Computed values

Compound; Space group; System; Theory; Theoretical band gap [eV]
Ca2Sb; P4/nmm; on the lattice of Y2Sb; HISS; 0.0
Au2C; P63/mmc, No. 194; -; DFT (PBEsol); 0.0